Relaxed structures from a DFT study of the reaction GaMe3 → GaMe2* + Me* (dissociative adsorption) on bare Co(0001)

They can include metastable forms and reference structures, such as a clean host or a free molecule. Learned potentials proposed many of the starting structures, and made any amorphous part.

A slab (C3Co64GaH9, net moment 114.7 μB), relaxed in r2SCAN+rVV10 with the first 32 atoms held:
77
Lattice="9.8533 0 0 -4.9267 8.5332 0 0 0 25" pbc="T T F"
Co 0 1.422 6
Co 2.463 1.422 6
Co 4.927 1.422 6
Co 7.39 1.422 6
Co -1.232 3.555 6
Co 1.232 3.555 6
Co 3.695 3.555 6
Co 6.158 3.555 6
Co -2.463 5.689 6
Co 0 5.689 6
Co 2.463 5.689 6
Co 4.927 5.689 6
Co -3.695 7.822 6
Co -1.232 7.822 6
Co 1.232 7.822 6
Co 3.695 7.822 6
Co 1.232 0.711 8.001
Co 3.695 0.711 8.001
Co 6.158 0.711 8.001
Co 8.622 0.711 8.001
Co 0 2.844 8.001
Co 2.463 2.844 8.001
Co 4.927 2.844 8.001
Co 7.39 2.844 8.001
Co -1.232 4.978 8.001
Co 1.232 4.978 8.001
Co 3.695 4.978 8.001
Co 6.158 4.978 8.001
Co -2.463 7.111 8.001
Co 0 7.111 8.001
Co 2.463 7.111 8.001
Co 4.927 7.111 8.001
Co 7.382 1.422 10.041
Co 2.461 5.689 10.05
Co -1.235 7.825 10.038
Co -0.003 1.428 10.053
Co 2.456 1.423 10.051
Co 4.921 1.426 10.053
Co -1.232 3.558 10.053
Co 1.228 3.558 10.057
Co 3.689 3.562 10.05
Co 6.151 3.578 10.082
Co -2.483 5.682 10.084
Co -0.007 5.69 10.051
Co 4.946 5.706 10.133
Co -3.716 7.816 10.086
Co 1.228 7.823 10.052
Co 3.707 7.812 10.086
Co 1.234 0.728 11.975
Co 3.69 0.709 11.968
Co 6.149 0.71 11.975
Co 8.611 0.735 11.961
Co 0.001 2.849 11.979
Co 2.455 2.843 11.978
Co 4.905 2.83 11.964
Co 7.4 2.83 11.958
Co -1.221 4.977 11.975
Co 1.222 4.976 11.977
Co 3.67 4.968 11.974
Co -2.443 7.127 11.964
Co -0.008 7.114 11.967
Co 2.435 7.104 11.964
Co 6.165 4.94 12.14
Co 4.893 7.143 12.152
H 3.703 7.705 13.84
H 6.048 3.654 13.877
Ga -3.571 6.473 14.174
C 6.167 4.488 14.599
C 4.498 7.393 14.552
H -2.028 8.423 14.934
H -1.129 6.893 14.964
H 7.084 4.26 15.146
H 4.766 8.306 15.087
H 3.991 6.688 15.218
C -2.096 7.358 15.159
H 5.294 4.406 15.252
H -2.329 7.243 16.224

A slab (C3Co64GaH9, net moment 114.6 μB), relaxed in r2SCAN+rVV10 with the first 32 atoms held:
77
Lattice="9.8533 0 0 -4.9267 8.5332 0 0 0 25" pbc="T T F"
Co 0 1.422 6
Co 2.463 1.422 6
Co 4.927 1.422 6
Co 7.39 1.422 6
Co -1.232 3.555 6
Co 1.232 3.555 6
Co 3.695 3.555 6
Co 6.158 3.555 6
Co -2.463 5.689 6
Co 0 5.689 6
Co 2.463 5.689 6
Co 4.927 5.689 6
Co -3.695 7.822 6
Co -1.232 7.822 6
Co 1.232 7.822 6
Co 3.695 7.822 6
Co 1.232 0.711 8.001
Co 3.695 0.711 8.001
Co 6.158 0.711 8.001
Co 8.622 0.711 8.001
Co 0 2.844 8.001
Co 2.463 2.844 8.001
Co 4.927 2.844 8.001
Co 7.39 2.844 8.001
Co -1.232 4.978 8.001
Co 1.232 4.978 8.001
Co 3.695 4.978 8.001
Co 6.158 4.978 8.001
Co -2.463 7.111 8.001
Co 0 7.111 8.001
Co 2.463 7.111 8.001
Co 4.927 7.111 8.001
Co 4.926 1.423 10.048
Co -0.012 1.421 10.07
Co 2.456 1.423 10.052
Co 7.398 1.422 10.068
Co -1.234 3.563 10.062
Co 1.23 3.556 10.055
Co 3.69 3.562 10.052
Co 6.154 3.557 10.054
Co -2.469 5.691 10.069
Co -0.008 5.687 10.062
Co 2.459 5.701 10.07
Co 4.923 5.702 10.081
Co -3.708 7.818 10.08
Co -1.235 7.825 10.055
Co 1.236 7.815 10.069
Co 3.696 7.822 10.098
Co 1.252 0.726 11.97
Co 3.693 0.708 11.966
Co 6.133 0.725 11.964
Co 4.929 2.847 11.966
Co 7.392 2.845 11.972
Co -0.008 2.852 11.979
Co 2.454 2.85 11.979
Co -1.233 4.98 12.018
Co 1.221 4.982 11.977
Co 3.69 4.953 11.97
Co 6.156 4.964 12.005
Co -2.453 7.119 12.003
Co 0.002 7.11 11.972
Co 8.623 0.719 12.053
Co 2.458 7.107 12.054
Co 4.94 7.103 12.083
C 3.635 7.859 13.688
H 8.551 0.355 14.1
Ga -2.868 5.924 14.137
H 2.736 7.359 14.102
H 4.5 7.358 14.158
H 5.839 3.614 14.718
H -1.517 8.091 14.788
C 6.123 4.522 15.247
C -2.167 7.377 15.289
H 5.23 4.957 15.705
H -3.023 7.912 15.712
H 6.833 4.272 16.04
H -1.621 6.899 16.107

A slab (C3Co64GaH9, net moment 114.6 μB), relaxed in r2SCAN+rVV10 with the first 32 atoms held:
77
Lattice="9.8533 0 0 -4.9267 8.5332 0 0 0 25" pbc="T T F"
Co 0 1.422 6
Co 2.463 1.422 6
Co 4.927 1.422 6
Co 7.39 1.422 6
Co -1.232 3.555 6
Co 1.232 3.555 6
Co 3.695 3.555 6
Co 6.158 3.555 6
Co -2.463 5.689 6
Co 0 5.689 6
Co 2.463 5.689 6
Co 4.927 5.689 6
Co -3.695 7.822 6
Co -1.232 7.822 6
Co 1.232 7.822 6
Co 3.695 7.822 6
Co 1.232 0.711 8.001
Co 3.695 0.711 8.001
Co 6.158 0.711 8.001
Co 8.622 0.711 8.001
Co 0 2.844 8.001
Co 2.463 2.844 8.001
Co 4.927 2.844 8.001
Co 7.39 2.844 8.001
Co -1.232 4.978 8.001
Co 1.232 4.978 8.001
Co 3.695 4.978 8.001
Co 6.158 4.978 8.001
Co -2.463 7.111 8.001
Co 0 7.111 8.001
Co 2.463 7.111 8.001
Co 4.927 7.111 8.001
Co 4.926 1.422 10.049
Co -0.012 1.42 10.07
Co 2.457 1.423 10.053
Co 7.398 1.422 10.069
Co -1.234 3.562 10.062
Co 1.23 3.556 10.056
Co 3.691 3.561 10.052
Co 6.155 3.558 10.057
Co -2.47 5.69 10.068
Co -0.007 5.688 10.062
Co 2.459 5.701 10.07
Co 4.925 5.701 10.081
Co -3.708 7.819 10.076
Co -1.234 7.825 10.053
Co 1.236 7.814 10.07
Co 3.696 7.821 10.097
Co 1.252 0.726 11.97
Co 3.693 0.705 11.97
Co 6.133 0.725 11.965
Co 2.457 2.848 11.979
Co 4.929 2.845 11.966
Co 7.394 2.844 11.973
Co -0.007 2.851 11.979
Co -1.232 4.979 12.017
Co 1.221 4.981 11.978
Co 3.69 4.953 11.969
Co 6.157 4.965 12.012
Co -2.455 7.118 11.996
Co -0.001 7.108 11.974
Co 8.623 0.718 12.054
Co 2.458 7.106 12.055
Co 4.941 7.104 12.079
C 3.644 7.853 13.688
H 8.559 0.348 14.104
Ga -2.829 5.922 14.141
H 2.749 7.349 14.104
H 4.513 7.353 14.153
H 5.658 3.721 14.67
H -2.396 8.323 15.009
H -0.922 7.363 15.095
C 6.073 4.56 15.225
C -2.001 7.337 15.258
H 5.265 5.068 15.76
H 6.791 4.185 15.961
H -2.206 7.116 16.308

A slab (C3Co64GaH9, net moment 114.5 μB), relaxed in r2SCAN+rVV10 with the first 32 atoms held:
77
Lattice="9.8533 0 0 -4.9267 8.5332 0 0 0 25" pbc="T T F"
Co 0 1.422 6
Co 2.463 1.422 6
Co 4.927 1.422 6
Co 7.39 1.422 6
Co -1.232 3.555 6
Co 1.232 3.555 6
Co 3.695 3.555 6
Co 6.158 3.555 6
Co -2.463 5.689 6
Co 0 5.689 6
Co 2.463 5.689 6
Co 4.927 5.689 6
Co -3.695 7.822 6
Co -1.232 7.822 6
Co 1.232 7.822 6
Co 3.695 7.822 6
Co 1.232 0.711 8.001
Co 3.695 0.711 8.001
Co 6.158 0.711 8.001
Co 8.622 0.711 8.001
Co 0 2.844 8.001
Co 2.463 2.844 8.001
Co 4.927 2.844 8.001
Co 7.39 2.844 8.001
Co -1.232 4.978 8.001
Co 1.232 4.978 8.001
Co 3.695 4.978 8.001
Co 6.158 4.978 8.001
Co -2.463 7.111 8.001
Co 0 7.111 8.001
Co 2.463 7.111 8.001
Co 4.927 7.111 8.001
Co 1.233 3.554 10.047
Co -0.002 5.695 10.046
Co -0.001 1.42 10.053
Co 2.463 1.423 10.06
Co 4.92 1.422 10.063
Co 7.384 1.419 10.054
Co -1.236 3.556 10.056
Co 3.693 3.571 10.071
Co 6.151 3.556 10.053
Co -2.467 5.695 10.054
Co 2.465 5.692 10.085
Co 4.922 5.696 10.092
Co -3.707 7.817 10.088
Co -1.235 7.827 10.062
Co 1.241 7.818 10.07
Co 3.697 7.818 10.091
Co 1.226 0.719 12.004
Co 3.688 0.71 12.01
Co 6.147 0.707 11.981
Co 8.619 0.751 11.967
Co -0.001 2.842 11.968
Co 2.471 2.847 11.975
Co 4.917 2.84 11.982
Co 7.383 2.842 11.982
Co -1.235 4.979 11.966
Co 1.193 4.957 11.96
Co 6.19 4.957 11.967
Co -2.461 7.105 12.009
Co 0.004 7.119 11.972
Co 3.697 4.991 12.055
Co 2.474 7.109 12.052
Co 4.917 7.107 12.093
C 3.636 6.367 13.697
H 3.62 5.336 14.107
H 2.735 6.869 14.105
Ga -2.768 8.365 14.126
H 4.5 6.867 14.172
H 0.586 1.844 14.745
H -1.626 6.049 14.671
C 1.361 1.263 15.243
C -1.982 6.914 15.227
H 2.174 1.941 15.517
H -1.139 7.356 15.767
H -2.731 6.594 15.957
H 0.957 0.812 16.153

A slab (C3Co64GaH9, net moment 114.5 μB), relaxed in r2SCAN+rVV10 with the first 32 atoms held:
77
Lattice="9.8533 0 0 -4.9267 8.5332 0 0 0 25" pbc="T T F"
Co 0 1.422 6
Co 2.463 1.422 6
Co 4.927 1.422 6
Co 7.39 1.422 6
Co -1.232 3.556 6
Co 1.232 3.556 6
Co 3.695 3.556 6
Co 6.158 3.556 6
Co -2.463 5.689 6
Co 0 5.689 6
Co 2.463 5.689 6
Co 4.927 5.689 6
Co -3.695 7.822 6
Co -1.232 7.822 6
Co 1.232 7.822 6
Co 3.695 7.822 6
Co 1.232 0.711 8.001
Co 3.695 0.711 8.001
Co 6.158 0.711 8.001
Co 8.622 0.711 8.001
Co 0 2.844 8.001
Co 2.463 2.844 8.001
Co 4.927 2.844 8.001
Co 7.39 2.844 8.001
Co -1.232 4.978 8.001
Co 1.232 4.978 8.001
Co 3.695 4.978 8.001
Co 6.158 4.978 8.001
Co -2.463 7.111 8.001
Co 0 7.111 8.001
Co 2.463 7.111 8.001
Co 4.927 7.111 8.001
Co -0.003 1.423 10.058
Co 2.462 1.422 10.056
Co 4.924 1.424 10.061
Co 7.384 1.421 10.061
Co -1.235 3.556 10.058
Co 1.226 3.555 10.051
Co 3.694 3.567 10.063
Co 6.157 3.567 10.069
Co -2.473 5.691 10.075
Co -0.004 5.692 10.056
Co 2.47 5.687 10.063
Co 4.925 5.691 10.085
Co -3.702 7.816 10.076
Co -1.234 7.825 10.071
Co 1.229 7.824 10.06
Co 3.703 7.819 10.068
Co 1.227 0.714 11.972
Co 3.684 0.727 12.017
Co 6.159 0.714 12.007
Co 8.613 0.714 11.981
Co -0.002 2.844 11.985
Co 2.459 2.847 11.962
Co 4.932 2.82 11.964
Co 7.386 2.839 11.98
Co -1.232 4.974 11.972
Co 1.231 4.975 11.962
Co 3.686 4.974 12.041
Co 6.168 4.979 12.047
Co -2.436 7.128 12.002
Co 0.005 7.096 12.014
Co 2.443 7.129 11.963
Co 4.931 7.121 12.049
C 4.918 5.681 13.668
H 4.029 5.164 14.083
H 5.796 5.172 14.11
H 4.907 6.699 14.104
Ga -0.327 8.338 14.134
H 3.075 1.861 14.721
H 0.615 5.958 14.726
C 3.836 1.269 15.23
C 0.55 6.928 15.219
H 1.566 7.273 15.434
H 4.665 1.929 15.501
H 3.416 0.839 16.143
H 0.005 6.825 16.161
